In₇Si (R3̄m) by DFT-r2SCAN => ρ_calc 6.52 g/cm3, energy of cohesion 2.67 eV atom⁻¹, total density of states (TDOS) at EF 0.34 per eV per atom
La₄Zn₅P (Immm) by DFT-r2SCAN => total magnetic moment per atom 0.0 Bohr magnetons per atom
Fe2Pd3CuAl6 (Immm), (100) surface by DFT-r2SCAN => E_surf 1.5 J/m²
YZrIrO₆ (P2₁/c) by DFT-r2SCAN => ρ_calc 7.02 g/cm3, signed distance to the hull of all other phases (positive above) 62 meV atom⁻¹, energy of cohesion 6.38 eV atom⁻¹
LiCuMn₃Se₄ (P3m1) by DFT-r2SCAN => total magnetic moment per atom 0.0 Bohr magnetons per atom
SrIn₂Ge₂As₂ (R3̄m), start: HSE06 by G₀W₀@HSE06 with spin-orbit coupling => G₀W₀ margin of the topological class 0.30 eV, signed inversion gap at the G0W0 level (negative when bands are inverted) -0.30 eV, persistent inversion energy in the single-shot GW approximation -0.30 eV
Zr2TiBe3Si3 (P63/mcm) by DFT-r2SCAN => ρ_calc 4.51 g/cm3, energy of cohesion 5.29 eV atom⁻¹, total density of states (TDOS) at EF 0.168 per eV per atom
Cs2BaU2O7 (I4/mmm) by r2SCAN+U => formation energy -3.2 eV atom⁻¹
BiNbO₄ (P2/c) by r2SCAN+rVV10 => formation energy -2.3 eV atom⁻¹
In₄WO₅ (I4̄) by DFT-r2SCAN => total magnetic moment per atom 0.0 Bohr magnetons per atom
Hf25Zr6FeC32 (Pm-3m) by DFT-r2SCAN => ρ_calc 11.29 g/cm3, signed distance to the hull of all other phases (positive above) 48 meV atom⁻¹, energy of cohesion 7.89 eV atom⁻¹, total density of states (TDOS) at EF 0.14 per eV per atom
ZnBe(SeO₄)₂ (P4̄), (112) surface by DFT-r2SCAN => E_surf 0.5 J/m²
MgBeTe₂ (P6₃mc) by r2SCAN+rVV10 => atomic volume 25 Å³/atom
OsGaAl (Fdd2), (113) surface by DFT-r2SCAN (remark: may be polar) => E_surf 2.0 J/m²
ZnFeAl₂Te₆ (P1) by r2SCAN+rVV10 (remark: the magnetic order is undecided) => total magnetic moment per atom 0.1 Bohr magnetons per atom
LiMn2Al (F-43m), (331) surface by DFT-r2SCAN => E_surf 1.5 J/m²